Simulation summary

- Zn2Ge2Sb3As [C2]: DFT-HSE06 energy of mixing ΔE<sub>mix</sub> (reference states: ZnGeAs<sub>2</sub> and ZnGeSb<sub>2</sub>, both in space group I-42d) 13.04 meV per atom